DFT results

Formula  Symmetry  Functional  Remark  LaWN₃–LaMoN₃ mixing energy (Pmc21 endmembers as reference) [meV atom⁻¹]
La2MoWN6  Pm  hybrid DFT (HSE06)  doubtful: the cell and its end members may not have kept one structure  4.050